Computed values

According to HSE06, the (11-20) face of ZnHf2N (R-3m, No. 166) (thickness t = 6.4 Å) has a density of states within about 0.2 eV of the Fermi level of 0.520 states/eV per atom.

According to PBEsol, the (10-10) face of Ga3Pd2Y3Ge (P-62m, No. 189) (thickness t = 6.4 Å) has a density of states within about 0.2 eV of the Fermi level of 0.653 states/eV per atom.

According to HSE06, a (10-11) film of hafnium diboride (~15 Å thick, outermost Hf replaced by Zr) has a density of states within about 0.2 eV of the Fermi level of 0.140 states/eV per atom.

At the HISS level, the (101) face of SnWV (I4/mmm, No. 139) (thickness t = 6.2 Å) shows a density of states within about 0.2 eV of the Fermi level of 0.582 states/eV per atom.

According to r2SCAN+SOC, W5Nb2Ta3 (P2/m, No. 10) (remark: doubtful) has a density of states within about 0.2 eV of the Fermi level of 0.659 states/eV per atom.

At the r²SCAN level, the (100) face of GaPd2Sc2 (Immm, No. 71) (thickness t = 8.5 Å) shows a density of states within about 0.2 eV of the Fermi level of 0.676 states/eV per atom.

At the LDA level, the (10-10) face of Mg3Ca (P6_3/mmc, No. 194) (thickness t = 11.7 Å) (remark: doubtful) shows a density of states within about 0.2 eV of the Fermi level of 0.663 states/eV per atom.

According to PBEsol, the (11-20) face of Ni2PdCo (P3m1, No. 156) (thickness t = 7.7 Å) has a density of states within about 0.2 eV of the Fermi level of 1.398 states/eV per atom, a spin polarisation near the Fermi level of -76.61 % and a largest spin moment on one atom of 2.018 μB.

According to PBEsol+SOC, inverse Heusler Mn2CoGa (F-43m) (remark: doubtful) has a density of states within about 0.2 eV of the Fermi level of 0.300 states/eV per atom, a largest spin moment on one atom of 2.598 μB and a largest orbital moment on one atom, in size of 0.033 μB.

At the LDA (VWN) level, a sheet of CoSeS (P3m1, No. 156) (layer number N = 1) shows a density of states within about 0.2 eV of the Fermi level of 0.601 states/eV per atom.

According to PBEsol, the (001) face of Pt2Ta (I4/mmm, No. 139) (thickness t = 12.6 Å) has a density of states within about 0.2 eV of the Fermi level of 0.571 states/eV per atom.

At the TASK level, the (001) face of NbScSi (P4/nmm, No. 129) (thickness t = 14.6 Å) shows a density of states within about 0.2 eV of the Fermi level of 0.756 states/eV per atom.

At the r²SCAN level, the (010) face of GaCa2Si (Amm2, No. 38) (thickness t = 8.8 Å) shows a density of states within about 0.2 eV of the Fermi level of 0.404 states/eV per atom.

According to HSEsol, the (010) face of Pd2B (Pnnm, No. 58) (thickness t = 12.7 Å) has a density of states within about 0.2 eV of the Fermi level of 0.232 states/eV per atom.

At the HSE06 level, the (11-20) face of CuAg3Co2 (P3m1, No. 156) (thickness t = 8.1 Å) shows a density of states within about 0.2 eV of the Fermi level of 0.269 states/eV per atom, a spin polarisation near the Fermi level of 4.73 % and a largest spin moment on one atom of 2.225 μB.

At the LDA level, the (100) surface of BaRhIrSn2 (I-4m2) (6.7 Å film) (remark: doubtful) shows a density of states within about 0.2 eV of the Fermi level of 0.535 states/eV per atom.